Task: estimate the r²SCAN result for Cr3N (C2221).
Answer: calculated band gap 0.00 eV

Task: estimate the HSE06 result for monoclinic Ir2SnBaO6 (C2/m).
Answer: calculated band gap 3.03 eV

Task: estimate the HSE06 result for TlBaLaSc2Se2S4 (Cmmm).
Answer: calculated band gap 1.38 eV

Task: estimate the PBEsol result for CsCl-type GaNi.
Answer: calculated band gap 0.00 eV